Calculated properties

## ScGe2SbS5 in P3m1
DFT-r2SCAN results
remark: doubtful: it includes the strain energy of another functional's geometry
E<sub>form</sub>: -0.73 eV atom⁻¹

## Ta2WGe6 in C222
DFT-r2SCAN results
remark: doubtful: it includes the strain energy of another functional's geometry
E<sub>form</sub>: -0.07 eV atom⁻¹

## Pb<sub>2</sub>ZrNbO<sub>6</sub> in P4mm
DFT-PBEsol results
E<sub>form</sub>: -2.29 eV atom⁻¹

## Au2Ge2Te5 in P-3m1
DFT-PBE results
E<sub>form</sub>: -0.05 eV atom⁻¹

## Au<sub>2</sub>HgSn in P-6m2
DFT-r2SCAN results
remark: doubtful: it includes the strain energy of another functional's geometry
E<sub>form</sub>: -0.05 eV atom⁻¹

## TaW<sub>5</sub>N<sub>6</sub> in P-6m2
DFT-PBE results
E<sub>form</sub>: -0.25 eV atom⁻¹

## EuCoPdAl<sub>9</sub> in P-6m2
DFT-PBEsol results
E<sub>form</sub>: -0.40 eV atom⁻¹

## InGaAlP3 in P3m1
DFT-PBEsol results
E<sub>form</sub>: -0.36 eV atom⁻¹

## Cd<sub>4</sub>SSe<sub>3</sub> in Cm
DFT (LDA) results
E<sub>form</sub>: -0.56 eV atom⁻¹

## LuNbN2Br2, sheet
DFT-PBE results
remark: doubtful: it includes the strain energy of another functional's geometry
E<sub>form</sub>: -1.44 eV atom⁻¹

## Ba<sub>2</sub>Fe<sub>4</sub>S<sub>3</sub>Se<sub>3</sub> in Amm2
SevenNet-l3i5 (machine-learned potential) results
E<sub>form</sub>: -0.92 eV atom⁻¹

## Ag<sub>2</sub>TaNbO<sub>6</sub> in R3
optB88-vdW results
remark: doubtful: it includes the strain energy of another functional's geometry
E<sub>form</sub>: -2.21 eV atom⁻¹

## Sr<sub>2</sub>Pb<sub>2</sub>O<sub>3</sub>S in Fmm2
rev-vdW-DF2 results
E<sub>form</sub>: -1.83 eV atom⁻¹

## fluorite-type SiO2 in Fm-3m
DFT (LDA) results
E<sub>form</sub>: -2.05 eV atom⁻¹
experimental value: SiO2 (alpha, P3121): formation enthalpy -910.94 kJ/mol (298 K)

## Nb2O5 in I4/mmm
DFT-PBE results
remark: doubtful: it includes the strain energy of another functional's geometry
E<sub>form</sub>: -2.53 eV atom⁻¹
experimental value: Nb2O5 (phase not stated): formation enthalpy -1905 kJ/mol (298 K)

## CuPdOSe in Cm
DFT (LDA) results
E<sub>form</sub>: -0.31 eV atom⁻¹

## Hg3SiO5 in P4/nmm
DFT-PBE results
E<sub>form</sub>: -1.03 eV atom⁻¹

## BiSc<sub>3</sub>SeTe<sub>5</sub>, 2D sheet
DFT-r2SCAN results
E<sub>form</sub>: -1.04 eV atom⁻¹

## MnPd<sub>2</sub>Sb in Pm-3m
DFT-PBEsol results
remark: doubtful: it includes the strain energy of another functional's geometry
E<sub>form</sub>: -0.22 eV atom⁻¹

## ZrSn<sub>2</sub>N<sub>4</sub> in Pm
DFT-PBEsol results
E<sub>form</sub>: -0.33 eV atom⁻¹

## LiBiSe<sub>3</sub> in R-3c
DFT-PBE results
remark: doubtful: it includes the strain energy of another functional's geometry
E<sub>form</sub>: -0.24 eV atom⁻¹

## CaMgS2 in Imma
PET-MAD-S 1.6 (machine-learned potential) results
E<sub>form</sub>: -2.05 eV atom⁻¹

## Pb<sub>3</sub>Si<sub>5</sub> in C222
DFT-PBEsol results
E<sub>form</sub>: 0.28 eV atom⁻¹

## Ga<sub>5</sub>SbAs<sub>4</sub> in R3m
DFT (LDA) results
E<sub>form</sub>: -0.27 eV atom⁻¹